BaLa5S8 (I-4); r2SCAN+D4; formation energy -2.57 eV per atom
Pd4NiAgSn2 (Pmmm); SevenNet-0 (machine-learned potential); formation energy -0.34 eV per atom
C15 TaCo₂; WC (remark: doubtful: it includes the strain energy of another functional's geometry); formation energy -0.25 eV per atom
NbRh (Pmma); r²SCAN; formation energy -0.45 eV per atom
LaIrFeB₂ (I4̄m2, #119); GGA-PBEsol; formation energy -0.54 eV per atom
Mg₃Zn₃S₄Se₂ (P3m1, #156); DFT-LDA (remark: doubtful: it includes the strain energy of another functional's geometry); formation energy -1.08 eV per atom
FeNi₃Ag (Cmcm, #63); vdW-DF (remark: doubtful: it includes the strain energy of another functional's geometry); formation energy 0.23 eV per atom
Sr₄N₂FBr (R3̄m, #166); r²SCAN; formation energy -1.84 eV per atom